Formula; Space group; Case; Functional; Calculated smallest direct gap [eV]
trigonal Ga3PAs2; P3m1; at 4 GPa; PBE; 0.663